DFT results

| formula | space group | case | theory | result |
|---|---|---|---|---|
| SiNiGe | P6₃/mmc | - | DFT-LDA | volume 13.3 Å³ per atom |
| KLaZr₂O₆ | I-42m | - | DFT (PBEsol) | mean electron effective mass 3.28 electron masses |
| BaMn₂P₂O₈ | P-3 | - | PBE+U | largest spin moment on one atom 4.610 μB |
| Sn5STe4 | I4/mmm | -1.5% uniaxial strain along [001] | PET-OMAD-S (machine-learned potential) | energy relative to the unstrained cell 2.749 meV/atom; uniaxial stress, positive in tension -2.040 GPa |